Computed values

- MgScAlO4 (R3m), on the lattice of CdScAlO4: DFT (PBEsol) mean electron effective mass 0.76 electron masses
- sobolevskite (PdBi) (P6_3/mmc), in the PdTe lattice: r2SCAN meta-GGA density of states within about 0.2 eV of the Fermi level 0.398 states/eV per atom, mean Fermi velocity 9.515 10⁵ m/s